Relaxed structures from a DFT study of Al on Si's site next to B on Si's site in SiC (F-43m)

They can include metastable forms and reference structures, such as a clean host or a free molecule. Learned potentials proposed many of the starting structures, and made any amorphous part.

A periodic cell (AlBC128Si126), relaxed in r2SCAN:
256
Lattice="-8.7134 8.7134 8.7134 8.7134 -8.7134 8.7134 8.7134 8.7134 -8.7134" pbc="T T T"
Si 8.71 6.537 -6.537
Si 6.54 8.716 -6.533
C 7.622 5.447 -5.446
Si 8.709 4.357 -4.358
Si 6.531 6.539 -4.358
Si 4.349 8.707 -4.342
C 3.264 3.267 -3.265
C 7.62 3.267 -3.268
C 11.977 3.266 -3.267
C 5.443 5.446 -3.266
C 9.799 5.447 -3.268
C 7.618 7.629 -3.269
C 3.352 12.053 -3.329
C 5.382 9.761 -3.223
Si 13.068 2.178 -2.178
Si 2.172 4.356 -2.174
Si 6.531 4.355 -2.18
Si 10.886 4.356 -2.183
Si 4.35 6.533 -2.176
Si 8.707 6.538 -2.183
Si 2.179 8.717 -2.178
Si 6.518 8.714 -2.178
Si 4.36 10.892 -2.178
Si 2.217 13.07 -2.196
C 1.081 3.268 -1.081
C 5.444 3.266 -1.089
C 9.796 3.265 -1.095
C 3.263 5.443 -1.086
C 7.622 5.447 -1.089
C 1.088 7.626 -1.089
C 5.442 7.617 -1.08
C 3.255 9.812 -1.082
C 1.105 11.986 -1.102
Si -0.002 0.001 0.004
Si 13.067 0.01 0.013
Si 2.179 2.177 -0.001
Si 6.531 2.174 -0.002
Si 10.883 2.17 -0.011
Si 8.706 4.347 -0.006
Si -0.012 4.358 0.013
Si 4.354 4.355 0.002
Si 2.175 6.535 0.001
Si 6.531 6.532 0.003
Si 0.001 8.717 0
Si 4.354 8.716 -0.001
Si 2.175 10.895 0.003
Si 0.008 13.071 -0.007
C 3.267 -1.09 1.09
C 7.62 -1.087 1.093
C 11.979 -1.087 1.092
C 1.095 1.093 1.081
C 5.443 1.084 1.086
C 9.799 1.088 1.088
C 14.149 1.112 1.112
C 3.266 3.267 1.09
C 7.623 3.265 1.089
C 11.965 3.268 1.069
C 1.086 5.447 1.092
C 5.445 5.443 1.092
C 9.797 5.45 1.083
C -1.089 7.626 1.088
C 3.264 7.626 1.09
C 7.623 7.624 1.089
C 1.085 9.805 1.093
C 5.445 9.802 1.092
C -1.086 11.982 1.086
C 3.266 11.981 1.094
C 1.089 14.159 1.09
Si 4.356 -2.178 2.18
Si 8.711 -2.176 2.18
Si 13.07 -2.176 2.181
Si 2.176 0.002 2.177
Si 6.534 0.001 2.18
Si 10.89 0 2.181
Si -0.004 2.173 2.18
Si 4.354 2.176 2.177
Si 8.713 2.175 2.179
Si 13.044 2.205 2.211
Si 10.889 4.329 2.171
Si -2.206 4.382 2.211
Si 2.175 4.356 2.181
Si 6.533 4.355 2.179
Si -0.001 6.535 2.181
Si 4.355 6.535 2.179
Si 8.711 6.532 2.181
Si -2.176 8.712 2.179
Si 2.175 8.715 2.18
Si 6.533 8.712 2.18
Si -0.002 10.892 2.18
Si 4.354 10.891 2.181
Si -2.178 13.072 2.177
Si 2.177 13.07 2.18
C -1.062 1.061 3.215
C 3.267 -3.268 3.269
C 7.623 -3.267 3.27
C 11.978 -3.268 3.268
C 1.091 -1.092 3.266
C 5.445 -1.087 3.27
C 9.801 -1.089 3.269
C 14.155 -1.088 3.269
C 3.265 1.09 3.268
C 7.624 1.091 3.269
C 11.975 1.085 3.271
C 1.087 3.27 3.269
C 5.445 3.267 3.268
C 9.804 3.266 3.268
C 3.267 5.447 3.268
C 7.624 5.445 3.269
C -1.087 5.45 3.271
C -3.268 7.621 3.268
C 1.087 7.625 3.269
C 5.446 7.624 3.269
C -1.093 9.801 3.269
C 3.266 9.802 3.27
C -3.268 11.981 3.268
C 1.086 11.981 3.27
Si -0.01 0.008 4.346
Si 4.356 -4.357 4.358
Si 8.711 -4.358 4.358
Si 13.067 -4.356 4.358
Si 2.176 -2.177 4.356
Si 6.537 -2.174 4.357
Si 10.886 -2.183 4.359
Si 4.355 0.003 4.356
Si 8.724 0.011 4.357
Al -2.185 2.184 4.386
Si 2.174 2.181 4.356
Si 6.536 2.18 4.356
Si 10.931 2.206 4.358
Si 0.005 4.363 4.371
Si 4.355 4.358 4.358
Si 8.716 4.357 4.357
Si -2.207 6.494 4.358
Si 2.182 6.54 4.359
Si 6.533 6.536 4.36
Si -4.358 8.709 4.357
Si -0.012 8.702 4.357
Si 4.357 8.715 4.358
Si -2.182 10.89 4.356
Si 2.173 10.888 4.357
B -4.199 4.198 4.536
C 7.622 -5.447 5.448
C 5.446 -3.265 5.446
C 9.797 -3.272 5.447
C 3.265 -1.086 5.445
C 7.63 -1.082 5.445
C 11.966 -1.102 5.447
C 1.083 1.094 5.445
C 5.445 1.092 5.445
C 9.82 1.108 5.443
C 3.266 3.269 5.447
C 7.626 3.269 5.444
C -3.341 5.361 5.385
C 5.445 5.448 5.448
C 9.806 5.442 5.449
C 1.101 5.46 5.447
C -5.444 7.62 5.449
C -1.109 7.605 5.443
C 3.271 7.628 5.447
C -3.27 9.8 5.444
C 1.081 9.796 5.445
C 5.446 9.803 5.448
C -1.049 3.33 5.49
C 7.624 7.624 5.451
Si 8.709 -6.534 6.543
Si 6.534 -4.355 6.536
Si 4.356 -2.174 6.531
Si 8.715 -2.177 6.534
Si 2.174 0.005 6.531
Si 6.54 0.007 6.531
Si -0.002 2.194 6.536
Si 4.357 2.182 6.534
Si 8.723 2.184 6.532
Si -2.18 4.352 6.535
Si 2.179 4.362 6.537
Si 6.536 4.357 6.534
Si -4.358 6.495 6.517
Si -0.005 6.533 6.535
Si 4.356 6.54 6.54
Si 8.714 6.532 6.54
Si -6.534 8.711 6.54
Si -2.185 8.702 6.532
Si 2.176 8.71 6.534
Si 6.533 8.716 6.543
Si -4.358 10.89 6.534
Si -0.008 10.886 6.531
C 7.619 -7.62 7.633
C 5.443 -5.444 7.624
C 3.264 -3.265 7.619
C 7.625 -3.266 7.622
C 1.085 -1.087 7.622
C 5.447 -1.084 7.618
C -1.094 1.093 7.622
C 3.265 1.09 7.624
C 7.628 1.094 7.622
C -3.268 3.267 7.631
C 1.096 3.271 7.634
C 5.446 3.268 7.624
C -5.446 5.445 7.632
C 3.269 5.449 7.628
C 7.624 5.443 7.622
C -1.1 5.458 7.631
C -7.624 7.623 7.626
C -3.274 7.607 7.611
C 1.086 7.625 7.625
C 5.444 7.631 7.632
C -5.444 9.802 7.622
C -1.095 9.797 7.622
C 3.265 9.801 7.622
Si 6.526 -6.527 8.727
Si 4.353 -4.354 8.707
Si 2.178 -2.179 8.708
Si 6.543 -2.171 8.703
Si -0.004 0.002 8.711
Si 4.365 0.006 8.708
Si -2.18 2.178 8.716
Si 2.18 2.181 8.716
Si 6.538 2.181 8.712
Si -4.356 4.355 8.718
Si -0.004 4.359 8.713
Si 4.357 4.358 8.715
Si -6.535 6.533 8.716
Si -2.182 6.537 8.716
Si 2.177 6.537 8.715
Si 6.535 6.533 8.713
Si -4.359 8.704 8.706
Si -0.004 8.711 8.713
C 7.6 -5.437 9.825
C 5.444 -3.253 9.782
C 3.262 -1.085 9.796
C 1.088 1.089 9.803
C 5.448 1.09 9.803
C -1.09 3.267 9.805
C 3.269 3.268 9.806
C -3.269 5.446 9.807
C 1.086 5.448 9.804
C 5.445 5.446 9.803
C 7.619 7.617 9.794
Si 4.383 -2.177 10.884
Si 2.18 0.002 10.894
Si 0 2.179 10.894
Si 4.358 2.179 10.893
Si -2.179 4.358 10.894
Si 2.177 4.357 10.892
C 3.21 -3.211 11.9
C 5.248 -5.25 12.003
C 1.092 -1.094 11.977
C -1.087 1.085 11.982
C 3.267 1.088 11.983
C -3.267 3.266 11.983
C 1.088 3.267 11.983
Si 2.186 -2.187 13.099
Si -0.001 0 13.082
Si -2.179 2.177 13.074
Si 2.176 2.179 13.073
C 1.089 1.088 14.164

A periodic cell (AlBC128Si126, charge -1, net moment 1 μB), relaxed in r2SCAN:
256
Lattice="-8.7134 8.7134 8.7134 8.7134 -8.7134 8.7134 8.7134 8.7134 -8.7134" pbc="T T T"
Si 6.543 8.716 -6.534
C 7.623 5.447 -5.446
Si 4.355 4.358 -4.356
Si 8.711 4.358 -4.357
Si 6.532 6.54 -4.357
Si 4.349 8.713 -4.343
C 3.265 3.268 -3.266
C 7.622 3.268 -3.268
C 11.978 3.267 -3.267
C 5.444 5.446 -3.266
C 9.8 5.447 -3.267
C 7.619 7.629 -3.268
C 3.336 12.051 -3.332
C 5.383 9.762 -3.226
Si 13.069 2.179 -2.176
Si 6.534 4.358 -2.177
Si 10.888 4.358 -2.179
Si 4.351 6.536 -2.177
Si 8.709 6.54 -2.18
Si 2.179 8.719 -2.178
Si 6.516 8.72 -2.182
Si 4.35 10.91 -2.202
Si 2.214 13.066 -2.208
C 11.979 1.089 -1.089
C 1.083 3.268 -1.084
C 5.445 3.268 -1.089
C 9.798 3.267 -1.092
C 3.264 5.444 -1.087
C 7.625 5.446 -1.086
C 5.443 7.617 -1.081
C 3.256 9.815 -1.088
C 1.101 11.985 -1.101
Si 0 -0.002 0.001
Si 8.711 0 0.001
Si 13.069 0.009 0.012
Si 2.18 2.176 -0.003
Si 6.534 2.177 0
Si 10.887 2.177 -0.002
Si -0.011 4.356 0.012
Si 4.355 4.356 0.002
Si 8.717 4.356 0.005
Si 2.175 6.536 0.001
Si 6.533 6.534 0.003
Si -0.001 8.715 0.001
Si 4.352 8.721 -0.007
Si 2.175 10.894 -0.002
Si 0.008 13.069 -0.009
C 7.62 -1.087 1.092
C 11.979 -1.087 1.091
C 1.097 1.092 1.079
C 5.444 1.086 1.086
C 9.8 1.089 1.089
C 14.153 1.105 1.107
C -1.106 3.273 1.107
C 3.266 3.268 1.089
C 7.624 3.267 1.09
C 11.968 3.27 1.078
C 1.086 5.447 1.091
C 5.445 5.444 1.092
C 9.81 5.444 1.097
C -1.09 7.626 1.089
C 3.265 7.627 1.089
C 7.625 7.623 1.091
C 1.085 9.805 1.092
C 5.445 9.803 1.089
C -1.087 11.982 1.086
C 3.266 11.982 1.09
C 1.089 14.158 1.088
Si 8.711 -2.176 2.178
Si 13.07 -2.175 2.181
Si 2.176 0 2.175
Si 6.535 0.002 2.179
Si 10.892 0.004 2.183
Si -0.004 2.169 2.18
Si 4.354 2.176 2.177
Si 8.717 2.181 2.182
Si 13.054 2.204 2.208
Si -2.206 4.372 2.208
Si 2.174 4.355 2.181
Si 6.535 4.356 2.18
Si 10.916 4.354 2.204
Si -0.005 6.534 2.183
Si 4.355 6.537 2.178
Si 8.718 6.533 2.182
Si -2.182 8.708 2.182
Si 2.175 8.715 2.178
Si 6.534 8.713 2.177
Si -0.003 10.891 2.179
Si 4.355 10.892 2.176
Si -2.178 13.071 2.177
Si 2.178 13.07 2.177
Si -0.001 15.249 2.175
C -1.06 1.059 3.216
C 3.268 -3.269 3.269
C 7.622 -3.267 3.268
C 11.978 -3.268 3.267
C 1.093 -1.094 3.266
C 5.444 -1.088 3.269
C 9.8 -1.089 3.268
C 14.156 -1.088 3.268
C 3.265 1.089 3.267
C 7.624 1.091 3.268
C 11.975 1.087 3.27
C 1.087 3.27 3.268
C 5.444 3.267 3.268
C 9.803 3.268 3.268
C 3.267 5.448 3.267
C 7.624 5.446 3.269
C -1.088 5.451 3.27
C -3.269 7.622 3.268
C 1.088 7.626 3.268
C 5.445 7.625 3.268
C -1.093 9.802 3.268
C 3.266 9.803 3.268
C -3.268 11.981 3.268
C 1.087 11.981 3.269
Si -0.01 0.009 4.344
Si 4.356 -4.358 4.357
Si 8.71 -4.358 4.357
Si 2.177 -2.178 4.355
Si 6.536 -2.175 4.357
Si 10.886 -2.182 4.359
Si 4.354 0.001 4.356
Si 8.722 0.01 4.358
Al -2.196 2.194 4.374
Si 2.172 2.18 4.356
Si 6.536 2.18 4.357
Si 10.927 2.213 4.362
B -4.321 4.32 4.409
Si 0 4.363 4.37
Si 4.354 4.357 4.358
Si 8.719 4.357 4.357
Si -2.214 6.498 4.362
Si 2.18 6.54 4.359
Si 6.535 6.535 4.358
Si -4.358 8.706 4.357
Si -0.011 8.703 4.358
Si 4.357 8.716 4.357
Si -2.181 10.89 4.357
Si 2.174 10.89 4.357
C 7.622 -5.447 5.447
C 5.445 -3.266 5.446
C 9.796 -3.272 5.446
C 3.265 -1.088 5.446
C 7.627 -1.084 5.446
C 11.966 -1.102 5.447
C 1.083 1.093 5.445
C 5.444 1.09 5.446
C 9.816 1.104 5.443
C 3.266 3.268 5.447
C 7.624 3.268 5.445
C -3.339 5.376 5.381
C 5.445 5.448 5.447
C 9.804 5.444 5.447
C 1.101 5.46 5.447
C -5.446 7.622 5.447
C -1.105 7.61 5.443
C 3.271 7.629 5.446
C 7.624 7.624 5.448
C -3.269 9.801 5.445
C 1.083 9.798 5.446
C 5.446 9.804 5.447
C -1.05 3.329 5.488
Si 8.711 -6.536 6.539
Si 6.533 -4.357 6.537
Si 10.886 -4.358 6.539
Si 4.355 -2.176 6.535
Si 8.713 -2.178 6.536
Si 2.172 0.004 6.533
Si 6.536 0.004 6.534
Si -0.008 2.196 6.531
Si 4.354 2.178 6.536
Si 8.722 2.182 6.532
Si -2.198 4.362 6.512
Si 2.176 4.361 6.537
Si 6.536 4.355 6.534
Si -4.354 6.499 6.505
Si -0.007 6.533 6.535
Si 4.356 6.539 6.539
Si 8.718 6.531 6.534
Si -6.532 8.708 6.534
Si -2.184 8.704 6.532
Si 2.176 8.713 6.536
Si 6.535 8.715 6.539
Si -4.357 10.89 6.534
Si -0.005 10.889 6.534
C 7.62 -7.622 7.63
C 5.443 -5.445 7.625
C 3.265 -3.266 7.622
C 7.623 -3.267 7.625
C 1.088 -1.089 7.625
C 5.445 -1.086 7.622
C 9.8 -1.088 7.625
C -1.094 1.092 7.621
C 3.266 1.087 7.627
C 7.626 1.092 7.623
C -3.269 3.268 7.624
C 1.095 3.27 7.633
C 5.445 3.267 7.625
C -5.447 5.445 7.625
C 3.268 5.449 7.627
C 7.624 5.443 7.62
C -1.103 5.456 7.626
C -7.624 7.623 7.623
C -3.273 7.611 7.612
C 1.086 7.625 7.625
C 5.444 7.629 7.63
C -5.444 9.802 7.62
C -1.093 9.8 7.623
Si 6.529 -6.53 8.726
Si 4.354 -4.355 8.716
Si 2.178 -2.18 8.719
Si 6.535 -2.175 8.712
Si -0.004 0.003 8.71
Si 4.356 -0.005 8.719
Si -2.184 2.182 8.706
Si 2.178 2.179 8.716
Si 6.535 2.178 8.713
Si -4.356 4.355 8.707
Si -0.008 4.36 8.707
Si 4.356 4.358 8.715
Si -6.532 6.531 8.709
Si -2.182 6.537 8.711
Si 2.176 6.538 8.715
Si 6.536 6.532 8.711
Si -4.357 8.705 8.704
C 5.442 -3.256 9.791
C 3.268 -1.098 9.811
C 1.089 1.087 9.804
C 5.446 1.089 9.803
C -1.091 3.267 9.802
C 3.268 3.267 9.805
C -3.269 5.446 9.804
C 1.085 5.448 9.802
C 5.445 5.446 9.803
C -5.446 7.623 9.801
C 7.621 7.615 9.793
Si 4.358 -2.204 10.918
Si 2.179 -0.006 10.895
Si -0.001 2.178 10.89
Si 4.356 2.177 10.894
Si -2.18 4.357 10.89
Si 2.176 4.357 10.891
Si -4.357 6.534 10.891
C 5.271 -5.273 11.991
C 3.307 -3.309 12.016
C 1.1 -1.101 11.984
C -1.086 1.085 11.982
C 3.266 1.088 11.982
C -3.267 3.266 11.982
C 1.087 3.267 11.981
Si 2.206 -2.207 13.078
Si 0.006 -0.007 13.073
Si -2.177 2.176 13.071
Si 2.177 2.177 13.071
C 1.088 1.088 14.162

A periodic cell (AlBC128Si126, charge -2), relaxed in r2SCAN:
256
Lattice="-8.7134 8.7134 8.7134 8.7134 -8.7134 8.7134 8.7134 8.7134 -8.7134" pbc="T T T"
C 9.786 7.621 -5.463
C 7.62 9.787 -5.463
Si 13.064 4.357 -4.359
Si 6.531 6.532 -4.366
Si 10.876 6.539 -4.372
Si 8.708 8.709 -4.373
Si 6.538 10.877 -4.372
C 3.267 3.267 -3.268
C 7.623 3.263 -3.264
C 11.978 3.267 -3.268
C 5.443 5.444 -3.265
C 9.799 5.445 -3.269
C 3.262 7.625 -3.264
C 7.621 7.622 -3.269
C 5.444 9.801 -3.269
Si 4.349 2.175 -2.176
Si 6.532 4.355 -2.18
Si 10.889 4.357 -2.181
Si 4.354 6.533 -2.18
Si 8.711 6.536 -2.183
Si 6.534 8.712 -2.183
Si 4.356 10.89 -2.181
C 3.265 1.088 -1.09
C 7.623 1.088 -1.088
C 16.286 1.139 -1.138
C 5.445 3.267 -1.089
C 9.805 3.264 -1.088
C 14.145 3.279 -1.089
C 3.266 5.446 -1.089
C 7.624 5.445 -1.089
C 11.974 5.45 -1.089
C 1.087 7.624 -1.088
C 5.444 7.625 -1.089
C 9.8 7.625 -1.09
C 3.262 9.806 -1.088
C 7.624 9.801 -1.089
C 5.449 11.975 -1.089
C 3.278 14.146 -1.089
Si 4.347 -0.001 0.001
Si 8.714 -0.001 0
Si 2.169 2.17 0.016
Si 6.532 2.178 0.001
Si 10.901 2.169 -0.001
Si 15.248 2.169 -0.015
Si -0.002 4.348 0.001
Si 4.357 4.358 0.003
Si 8.714 4.355 0
Si 13.065 4.357 -0.002
Si 2.177 6.533 0.001
Si 6.536 6.537 0.001
Si 10.888 6.537 0
Si -0.002 8.716 0
Si 4.353 8.715 0
Si 2.167 10.903 -0.001
Si 6.535 10.889 0
Si 4.356 13.067 -0.002
Si 2.168 15.249 -0.015
C 3.265 -1.09 1.089
C 7.622 -1.088 1.089
C 11.982 -1.091 1.09
C 1.128 1.129 1.134
C 5.444 1.09 1.09
C 9.803 1.087 1.089
C 14.159 1.086 1.088
C 3.276 3.277 1.09
C 7.623 3.267 1.09
C 11.98 3.266 1.09
C 1.089 5.445 1.091
C 5.448 5.45 1.09
C 9.801 5.446 1.09
C -1.089 7.624 1.089
C 3.266 7.624 1.09
C 7.625 7.626 1.09
C 1.086 9.804 1.089
C 5.445 9.802 1.09
C -1.092 11.983 1.09
C 3.265 11.981 1.09
C 1.085 14.16 1.088
Si 15.253 -0.058 2.137
Si -0.059 15.254 2.137
Si 4.348 -2.175 2.175
Si 8.714 -2.177 2.177
Si 2.167 0.013 2.174
Si 6.532 0.003 2.18
Si 10.899 -0.005 2.174
Si 0.012 2.168 2.174
Si 4.354 2.181 2.183
Si 8.714 2.177 2.178
Si 13.077 2.167 2.171
Si -2.176 4.349 2.175
Si 2.18 4.355 2.183
Si 6.535 4.359 2.183
Si 10.891 4.353 2.179
Si 0.001 6.533 2.18
Si 4.358 6.536 2.183
Si 8.712 6.535 2.184
Si 2.176 8.715 2.179
Si 6.534 8.713 2.184
Si -0.006 10.901 2.174
Si 4.352 10.892 2.179
Si 2.166 13.079 2.171
C 7.623 -3.264 3.264
C 5.444 -1.089 3.268
C 9.802 -1.089 3.267
C 14.144 -1.091 3.278
C 3.276 1.088 3.279
C 7.622 1.092 3.272
C 11.979 1.088 3.268
C 1.087 3.277 3.279
C 5.447 3.271 3.271
C 9.799 3.265 3.267
C 14.158 3.264 3.266
C -1.09 5.446 3.268
C 3.269 5.448 3.271
C 7.623 5.446 3.269
C 11.977 5.444 3.269
C -3.265 7.624 3.264
C 1.091 7.623 3.272
C 5.445 7.624 3.269
C 9.8 7.624 3.27
C -1.09 9.803 3.267
C 3.264 9.8 3.267
C 7.623 9.802 3.27
C 1.087 11.98 3.268
C 5.443 11.979 3.269
C -1.092 14.145 3.278
C 3.263 14.159 3.266
Si 10.898 -2.181 4.35
Si 6.532 -2.178 4.355
Si 4.357 0.004 4.36
Si 8.714 0.001 4.358
Si 13.069 -0.007 4.353
Si 2.18 2.181 4.357
Si 6.536 2.189 4.368
Si 10.892 2.177 4.355
Si 0.003 4.358 4.36
Si 4.362 4.363 4.367
Si 8.711 4.357 4.364
Si 13.07 4.352 4.355
Si -2.179 6.534 4.355
Si 2.187 6.537 4.368
Si 6.537 6.538 4.371
Si 10.883 6.531 4.367
Si 0 8.715 4.358
Si 4.355 8.712 4.364
Si 8.708 8.709 4.372
Si -2.182 10.899 4.35
Si 2.176 10.893 4.355
Si 6.53 10.885 4.367
Si -0.008 13.07 4.353
C 7.623 -5.434 5.434
C 5.442 -3.265 5.444
C 9.804 -3.267 5.442
C 3.261 -1.09 5.442
C 7.623 -1.089 5.446
C 1.086 1.087 5.443
C 9.799 1.091 5.448
C -1.091 3.262 5.442
C 3.268 3.269 5.449
C 11.979 3.266 5.446
C -3.266 5.443 5.444
C 9.789 5.437 5.447
C -5.435 7.624 5.434
C -1.091 7.625 5.446
C -3.268 9.805 5.443
C 1.09 9.8 5.448
C 5.436 9.791 5.447
C 5.448 1.09 5.451
C 7.619 3.28 5.459
C 1.089 5.449 5.451
C 5.446 5.447 5.451
C 3.278 7.621 5.459
C 7.623 7.624 5.451
Si 6.53 -4.36 6.533
Si 10.887 -4.363 6.537
Si 4.35 -2.178 6.532
Si 8.713 -2.181 6.534
Si 2.175 0.002 6.531
Si 6.536 0.003 6.538
Si 10.888 0.001 6.536
Si 0.001 2.177 6.531
Si 4.361 2.186 6.541
Si 8.71 2.189 6.539
Si -2.178 4.351 6.532
Si 2.185 4.362 6.541
Si 10.884 4.359 6.537
Si -4.361 6.532 6.534
Si 0.001 6.537 6.538
Si -2.182 8.715 6.534
Si 2.188 8.711 6.539
Si -0.001 10.89 6.535
Si 4.358 10.885 6.536
Si 6.543 4.398 6.576
Si 4.396 6.544 6.576
Si 8.692 6.532 6.576
Si 6.531 8.693 6.575
C 9.801 -5.447 7.624
C 7.623 -3.268 7.623
C 5.443 -1.09 7.624
C 3.266 1.089 7.624
C 7.623 1.09 7.626
C 1.088 3.267 7.624
C 5.445 3.269 7.626
C 9.789 3.28 7.628
C -1.091 5.444 7.624
C 3.268 5.446 7.626
C -7.575 7.574 7.575
C -3.269 7.624 7.623
C 1.089 7.624 7.626
C 3.278 9.791 7.628
C 7.557 5.512 7.693
C 5.511 7.558 7.693
Si 6.534 -2.181 8.713
Si 0 0.001 8.714
Si 4.355 0.002 8.714
Si 2.184 2.185 8.715
Si 6.534 2.188 8.715
Si 0.001 4.357 8.714
Si 4.387 4.388 8.722
Si 8.676 4.398 8.709
Si -2.182 6.535 8.713
Si 2.187 6.535 8.715
B 6.53 6.531 8.74
Si 4.397 8.677 8.709
Al 8.673 8.674 8.722
C 5.496 5.497 9.741
C 7.622 -5.447 9.802
C 5.443 -3.268 9.803
C 3.265 -1.089 9.804
C 1.09 1.091 9.803
C 5.445 1.089 9.802
C -1.09 3.266 9.804
C 3.274 3.275 9.799
C -3.269 5.444 9.803
C 1.088 5.446 9.802
C 7.496 7.497 9.778
Si 4.355 -2.18 10.893
Si 2.176 0 10.896
Si 6.535 0.002 10.89
Si -0.001 2.177 10.896
Si 4.356 2.185 10.891
Si -2.181 4.356 10.893
Si 2.184 4.357 10.891
Si 6.525 4.391 10.86
Si 4.39 6.527 10.86
C 3.267 1.091 11.98
C 1.089 3.268 11.98
C 5.446 3.276 11.972
C 3.275 5.447 11.971
Si 4.357 -0.001 13.067
Si 2.173 2.174 13.076
Si -0.003 4.358 13.067
Si 4.356 4.357 13.064
C 1.088 1.089 14.161
Si 2.17 -0.02 15.254
Si -0.021 2.171 15.254
